Simulation summary

DFT-r2SCAN predicts that bromine trapped by the silicon vacancy in cubic Ni3Si [Pm-3m, #221] (nearest neighbors of Br: 12 Ni) has a Bader charge of Br of -0.38 e and a Bader volume of Br of 15.1 Å³.